reaction ZnClBr(g) + e⁻ → ZnCl(g) + Br⁻(g) | PBE0-D3(BJ)//ωB97X-D3(BJ) (remark: not checked against measurements) | thermochemical threshold at 0 K: 0.55 eV
melt-quenched amorphous InGaZnO4 (quench rate 270 K/ps), O atom (neighbours Zn at 1.92 Å (which has 4 O), Zn at 1.95 Å (4 O), Zn at 1.99 Å (4 O), Zn at 2.03 Å (4 O); 3.13 Å from the defect) at an O vacancy (charge +2; the missing O was bonded to 2 In and 2 Zn; nearest metals In at 2.2 Å, In at 2.4 Å, Zn at 2.7 Å, Zn at 2.9 Å and Zn at 3.1 Å), broadening width 1 eV, energies corrected to reproduce the experimental peak in ZnO | LAK with a full core hole on r²SCAN geometries (remark: such values missed their lab check; a learned potential made the glass) | O K-edge XANES onset energy at σ = 0.25 Mb: 532.42 eV | E_centroid (O K-edge XAS, 528–548 eV): 538.49 eV | position of the 1st of 2 absorption peaks at the O K edge: 534.7 eV | energy of the 2nd of 2 maxima in the oxygen K-edge X-ray absorption spectrum: 541.0 eV
isolated neutral C–As atom pair, lowest-energy electronic state found | scalar-relativistic r²SCAN | highest occupied orbital eigenvalue εH at 1.5 Å: -7.43 eV
Nb adatom on Si-terminated NbSi2(10-12) | RPBE//rev-vdW-DF2 (remark: the same calculation in rev-vdW-DF2 missed its lab check; the surface itself rearranges) | E_form relative to bulk Nb: 0.16 eV